According to hybrid DFT (HSE06), PtI2Br (C2/c) (+2% biaxial strain in the (001) plane, other dimensions held) has a calculated lowest direct bandgap of 1.106 eV.